Task: estimate the r2SCAN with HSE06 band edges result for a native lanthanum interstitial in tetragonal LaOF (P4/nmm, tetragonal) (remark: further charges may be stable).
Answer: zero-phonon energy for hole capture at a centre of charge +2 3.51 eV, Franck–Condon shift for hole capture at charge +2 0.73 eV, mean phonon energy Eph for capture of a hole by the +2 charge state 53 meV, lower bound to the Huang-Rhys S factor for hole capture at a centre in charge state +2 13.7, classical NMP hole-capture barrier (initial charge state +2) 2.64 eV and Eem (radiative h⁺ capture, initial charge +2) 2.78 eV

Q: What does r2SCAN+rVV10 with HSE06 band edges give for Ti on Ge's site in Ge4Se3S (P-1) (site 2i at 0.24 0.62 0.62)?
A: The ZPL (e⁻ capture at q = +1) is 0.82 eV, the relaxation energy for electron capture in charge state +1 is 0.23 eV, the average phonon energy ⟨ħω⟩ for electron trapping at a defect of charge +1 is 21 meV, the lower bound on the electron–phonon coupling strength (Huang–Rhys S) for electron capture at defect charge +1 is 11.0, the classical activation energy for non-radiative electron capture by a centre of charge +1 is 0.39 eV and the vertical emission energy for radiative electron capture by the +1 state is 0.60 eV.